surface reaction Si(CH3)(CHCH2)* → SiCHCH2* + CH3* on η2 CuAl(001) (Al/Cu termination, b < c < a setting) by optB88-vdW//rev-vdW-DF2 (remark: the same calculation in rev-vdW-DF2 missed its lab check) -> forward activation barrier from the adsorbed reactant 1.08 eV
reaction NO* → N* + O* on Al/Cu-terminated θ-CuAl2(101) by optB88-vdW//rev-vdW-DF2 (remark: the same calculation in rev-vdW-DF2 missed its lab check) -> forward activation barrier from the adsorbed reactant 0.03 eV
the reaction CH3CH(CH3)OH* → CH3CH(CH3)O* + H* on Rh(111) precovered with 3.0 CH2CHCH2 per nm², 1.01 nm² cell by optB88-vdW//rev-vdW-DF2 (remark: the same calculation in rev-vdW-DF2 missed its lab check on clean surfaces' barriers) -> forward activation barrier from the adsorbed reactant 0.78 eV
the reaction AlH(CH3)2* → Al(CH3)2* + H* on Al/Co-terminated CoAl(110) precovered with 6.6 Cl per nm², 0.91 nm² cell by rev-vdW-DF2 (remark: this method missed its lab check on clean surfaces' barriers) -> forward activation barrier from the adsorbed reactant 0.19 eV, reverse activation barrier from the separately adsorbed products 0.46 eV, TS energy vs. gas-phase reactant -1.79 eV
AlClF2(ads) → AlClF(ads) + F(ads) on Al-terminated Ni2Al3(10-11) by r2SCAN+rVV10//rev-vdW-DF2 (remark: the same calculation in rev-vdW-DF2 missed its lab check) -> forward activation barrier from the adsorbed reactant 0.64 eV, TS energy vs. gas-phase reactant -2.17 eV
cyclo[C(CH3)CH(SiI2)CHCHCH]* → (MeCp)* + SiI2* on the Sc/Si-terminated ScSi(010) surface (c < a < b setting) by rev-vdW-DF2 (remark: this method missed its lab check; a reactant or product has no intact minimum) -> forward activation barrier from the adsorbed reactant 0.42 eV
Al(C2H5)3Cl(ads) → Al(C2H5)3(ads) + Cl(ads) on Al-terminated NiAl(100) by rev-vdW-DF2 (remark: this method missed its lab check) -> forward activation barrier from the adsorbed reactant 0.63 eV
reaction Ru(acac)3* → Ru(CH3C(O)CHC(CH2)O)(acac)2* + H* on Ru(0001) precovered with 23.9 B per nm², 1.59 nm² cell, acac: acetylacetonate by r2SCAN+rVV10//rev-vdW-DF2 (remark: the same calculation in rev-vdW-DF2 missed its lab check on clean surfaces' barriers; the surface itself rearranges; the layer rearranges into a lower form than its reference; the search may have missed a lower arrangement of the layer) -> forward activation barrier from the adsorbed reactant 1.35 eV, TS energy vs. gas-phase reactant -0.64 eV, change in transition-state energy from the clean surface, with both energies relative to the gas 3.10 eV
surface dissociation step SiCl2CH2CHCH2* + * → SiClCH2CHCH2* + Cl* on Co/Si-terminated CoSi2(110) by r2SCAN+rVV10//rev-vdW-DF2 (remark: the same calculation in rev-vdW-DF2 missed its lab check) -> forward activation barrier from the adsorbed reactant 0.13 eV
the reaction Sc(MeCp)3* → Sc(cyclo[C(CH2)CHCHCHCH])(MeCp)2* + H* on Al/Sc-terminated Al3Sc(111) precovered with 15.3 Al per nm², 2.03 nm² cell by optB88-vdW//rev-vdW-DF2 (remark: the same calculation in rev-vdW-DF2 missed its lab check on clean surfaces' barriers; the surface itself rearranges) -> forward activation barrier from the adsorbed reactant 1.08 eV, TS energy vs. gas-phase reactant -0.61 eV
SiClF* → SiCl* + F* on Si-terminated HfSi(210) (b < c < a) by r2SCAN+rVV10//rev-vdW-DF2 (remark: the same calculation in rev-vdW-DF2 missed its lab check) -> forward activation barrier from the adsorbed reactant 0.61 eV
the reaction Pt(CH3)3(Cp)* → Pt(CH3)2(Cp)* + CH3* on Si-terminated PtSi(011) (axes b < a < c) precovered with 5.7 I per nm², 1.58 nm² cell by optB88-vdW//rev-vdW-DF2 (remark: the same calculation in rev-vdW-DF2 missed its lab check on clean surfaces' barriers; the surface itself rearranges) -> forward activation barrier from the adsorbed reactant 1.13 eV, TS energy vs. gas-phase reactant 0.54 eV